## copper niobium selenide (100)/CZTSe(001) interface
r2SCAN+rVV10 with HSE06 band edges results
valence-band offset (Cu$_{3}$NbSe$_{4}$ minus Cu$_{2}$ZnSnSe$_{4}$): -1.22 eV
conduction-band offset (Cu$_{3}$NbSe$_{4}$ minus Cu$_{2}$ZnSnSe$_{4}$): 0.165 eV

## tungsten disulfide/germanium monohydride heterobilayer
r2SCAN+rVV10 with HSE06 band edges results
remark: this method failed a lab check: barrier for holes
valence-band offset (GeH minus WS$_{2}$): 0.748 eV

## beryllium/zinc sulfide (110) stack
r²SCAN results
specific interfacial energy: 1.43 J/m²

## P-4m2 AlGaAs2(001) [zincblende (100)] on P21/m HfSe3(101), fit 2
r2SCAN+rVV10 results
work of interfacial separation: 0.335 J/m²
minimum interfacial distance: 2.53 Å
potential step due to the interface dipole: 0.161 eV

## Ti$_{3}$V$_{2}$Ge$_{3}$ (space group P6$_{3}$/mcm)
PBEsol results
mean atomic volume: 14.7 Å^3/atom

## indium antimonide (100)/lead sulfide (100) interface
r2SCAN+rVV10 with HSE06 band edges results
valence-band offset (InSb minus PbS): 0.613 eV

## TiGa$_{3}$(101) on a tin dioxide (101) substrate
r2SCAN+rVV10 results
remark: this method failed a lab check: work of separation
work of interfacial separation: 2.65 J/m²

## I41/amd HfSiO4(101) on P-4m2 Ga2AsP(112) [zincblende (110)]
r2SCAN+rVV10 results
work of interfacial separation: 0.577 J/m²
minimum interfacial distance: 1.99 Å
potential step due to the interface dipole: -0.336 eV

## lanthanum niobate (110) covered by silver(111), lattice match 3
r2SCAN+rVV10 with HSE06 band edges results
remark: this method failed a lab check: a barrier's change between two metals on one substrate
E$_{c}$ − E$_{F}$ at the interface: 2.47 eV
E$_{F}$ − E$_{v}$ at the interface: 2.79 eV

## tungsten diselenide (0001) on a SrNiF$_{6}$(11-20) substrate
r2SCAN+rVV10 results
work of interfacial separation: 0.418 J/m²
minimum interfacial distance: 2.87 Å
potential step due to the interface dipole: -2.28 eV

## TbNiSb(110)/hexagonal molybdenum ditelluride (0001) interface
r2SCAN+rVV10 with HSE06 band edges results
remark: 4f levels left out
valence-band offset (TbNiSb minus MoTe$_{2}$): 0.742 eV
conduction-band offset (TbNiSb minus MoTe$_{2}$): -0.0192 eV

## CuPN$_{2}$(101) on a cubic copper(I) iodide (110) substrate
r2SCAN+rVV10 results
work of interfacial separation: 0.809 J/m²
minimum interfacial distance: 1.84 Å
potential step due to the interface dipole: 0.0125 eV